{"compound": "Ti3Ir2Ge3", "space_group": "P-62m", "system": "neutral Ge vacancy, 24-atom cell, from the pure elements", "method": "r²SCAN+SOC", "remark": "doubtful: it includes the strain energy of another functional's geometry", "E_f [eV]": 2.20}